Computed values

- amorphous 5:1:6 indium-gallium-zinc oxide, O atom (neighbours Zn at 1.87 Å (which has 4 O), Zn at 1.87 Å (4 O), Zn at 1.93 Å (4 O)), quenched sample no. 3, free of defects, convolved with a 1 eV broadening function, energies calibrated on the observed peak of ZnO: r2SCAN with half a core hole (remark: such values missed their lab check; a learned potential made the glass) rising-edge energy at 0.25 Mb in the O K-edge absorption spectrum 531.38 eV, absorption-weighted mean photon energy ⟨E⟩ at the O K edge from 528 to 548 eV 538.97 eV, oxygen K-edge absorption peak energy (1st of 3 peaks) 536.4 eV, energy position of oxygen K-edge XANES peak 2 of 3 542.3 eV, energy of the 3rd of 3 absorption maxima at the oxygen K edge 546.1 eV
- amorphous In-Zn oxide (In:Zn = 1:3), mean spectrum of 32 random O atoms, defect-free, 1 eV broadening, energy scale calibrated to ZnO's measured peak: r2SCAN with half a core hole (remark: such values missed their lab check; a learned potential made the glass) rising-edge energy at 0.25 Mb in the O K-edge absorption spectrum 531.63 eV, absorption-weighted mean photon energy ⟨E⟩ at the O K edge from 528 to 548 eV 538.66 eV, O K-edge XAS peak position (only peak) 534.7 eV
- a-InGaZnO4, O atom (neighbours Ga at 1.83 Å (which has 4 O), Zn at 2.06 Å (5 O), In at 2.12 Å (5 O), Zn at 2.14 Å (5 O)), quenched sample no. 5, free of defects, convolved with a 1 eV broadening function, energies calibrated on the observed peak of ZnO: r2SCAN with a full core hole (remark: such values missed their lab check; a learned potential made the glass) rising-edge energy at 0.25 Mb in the O K-edge absorption spectrum 532.55 eV, absorption-weighted mean photon energy ⟨E⟩ at the O K edge from 528 to 548 eV 538.63 eV, oxygen K-edge absorption peak energy (1st of 2 peaks) 535.5 eV, energy position of oxygen K-edge XANES peak 2 of 2 544.0 eV
- amorphous 5:1:3 indium-gallium-zinc oxide, O atom (neighbours Zn at 1.88 Å (which has 4 O), Zn at 1.91 Å (4 O), In at 2.07 Å (5 O); 3.73 Å from the defect) at an O vacancy (charge 0; the missing O was bonded to 3 In; nearest metals In at 2.0 Å, Zn at 2.2 Å, In at 2.4 Å, In at 2.5 Å and In at 2.9 Å), spectral broadening 1 eV, measured ZnO peak used as the energy calibration standard: LAK with a full core hole on r2SCAN geometries (remark: such values missed their lab check; a learned potential made the glass; the structure isn't a minimum in HSE06; it may ionize in a larger cell) rising-edge energy at 0.25 Mb in the O K-edge absorption spectrum 531.44 eV, absorption-weighted mean photon energy ⟨E⟩ at the O K edge from 528 to 548 eV 538.50 eV, oxygen K-edge absorption peak energy (1st of 3 peaks) 536.5 eV, energy position of oxygen K-edge XANES peak 2 of 3 540.0 eV, energy of the 3rd of 3 absorption maxima at the oxygen K edge 546.5 eV